First-principles data

Calculations on diffusion of the pair of substitutional Cl and a vacancy on Al sites along the Σ3 (111)[1-10] symmetric tilt grain boundary in CsCl-type IrAl with RPBE (remark: not checked against measurements) yield a segregation energy from the same defect in bulk IrAl (negative if bound) of -0.14 eV.